compound	space group	system	theory	remark	lowest optical phonon at the zone centre (negative if imaginary) [cm⁻¹]
In₂GaN₃	P4̄m2, #115	-	GFN1-xTB (tight binding)	-	52.60
Ca₂BiI	P4/mmm, #123	-	PBEsol	-	39.43
VFe₂Ni₅	I4/mmm, #139	-	PBEsol	doubtful	122.9
germanium carbide	P6₃/mmc, #194	-3.6% axial strain in the [0001] direction	vdW-DF2	-	39.34